Calculated properties

gallium arsenide, silicon-vacancy pair (Si_As–V_Ga), charge -1, spin 1/2, about Cs symmetry, nucleus: As with 4 Ga at 2.45 to 2.47 Å, 4.0 Å from the atom with the most spin | HSE06 (remark: this charge is never the stable one; the isotropic part lacks core polarization; in a test radical the isotropic part was over 25% off the all-electron value) | isotropic ⁷⁵As hyperfine coupling a 34.7 MHz | axial ⁷⁵As hyperfine coupling b (A∥ = a + 2b) 15.0 MHz